First-principles data

Compound & Space group & Method & net spin moment [Bohr magnetons per atom] \\
\hline
cubic Laves phase LaAl2 & Fd-3m & DFT (PBE) & 0.0 \\